We ran r²SCAN+rVV10 on the band of the antisymmetric Ir-C stretch of CH bonded to two C and Ir (mixed with the skeletal bend at CH bonded to two C and Ir; one mode per cell) at the reacting site after the step O-H* + Ir(MeCp)(chd) → O-Ir(chd)* + MeCpH (chd = 1,3-cyclohexadiene) on α-cristobalite SiO2(101) with 4.9 single silanols per nm² (1.6 nm² cell) (remark: not checked against measurements; the product may have lower forms) and found that its integrated IR absorption intensity per cell, polarised along the surface normal is 0.9 km/mol. We ran rev-vdW-DF2 on the band of the umbrella of CH3 bonded to N (mixed with the antisymmetric deformation of CH3 bonded to N; 6 modes per cell) at the reacting site after the step HfCp(NMe2)3 → Hf(C5H5)(NMe2)2* + NMe2* on bare Si(100), with buckled dimers (p(2×2)) (1.2 nm² cell) (remark: not checked against measurements; the product may have lower forms) and found that its integrated IR absorption intensity per cell, polarised along the surface normal is 4.0 km/mol. When the band of the bend of NH bonded to two Si (the lower in wavenumber of 2 such; one mode per cell) at the reacting site before the step N-HfCl(NH2)2* + NH3 → N-Hf(NH2)3* + HCl (earlier: HfCl4 binds at N-H and loses Cl as HCl, then NH3 replaces the grafted group's Cl with NH2, releasing HCl (twice)) on (0001)-oriented β-Si3N4 with 6.0 NH2 and 6.0 NH surface species per nm² (1.5 nm² cell) is calculated with r²SCAN+rVV10 (remark: not checked against measurements; less sure, as it couples to atoms that were held), the integrated IR absorption intensity per cell, polarised along the surface normal is 3.6 km/mol. We ran rev-vdW-DF2 on the band of the Ru-C stretch of CH bonded to two C and Ru (mixed with the antisymmetric Ru-C stretch of C bonded to two C and three Ru; one mode per cell) at the reacting site after the step RuCp2 → C10H9Ru* + H* (RuCp2 dissociates at a C-H bond of a ring) on Ru(0001), with a quarter layer of O in hcp hollows (2×2) (1.0 nm² cell) (remark: not checked against measurements; the product may have lower forms) and found that its integrated IR absorption intensity per cell, polarised along the surface normal is 7.2 km/mol.